compound & symmetry & system & method & closest iridium–sulfur distance, charge state +1 [angstrom] & Ir dopant offset from the lattice site at q = +1 [angstrom] & closest iridium–sulfur distance, charge state 0 [angstrom] & Ir dopant offset from the lattice site at q = 0 [angstrom] & closest iridium–sulfur distance, charge state -1 [angstrom] & Ir dopant offset from the lattice site at q = -1 [angstrom] \\
\hline
Ge$_4$Se$_3$S & P$\bar{1}$ & iridium substitutional on germanium, chemically ordered alloy, 2i lattice site, coordination shell of 1 S and 2 Se with mean radius 2.53 Å & HSE06 & 2.41 & 0.97 & 2.41 & 0.95 & 2.42 & 0.92 \\